DFT results

crystal, symmetry, system, method, remark, E − E_ZB [meV atom⁻¹]
6H-SiC, P63mc, started as P63mc, PET-MAD-S 1.6+D3(BJ) (machine-learned potential), -, 3.05
zinc selenide (ZnSe), P63/mmc, -, GGA-PBE, doubtful: it includes the strain energy of another functional's geometry, 317.4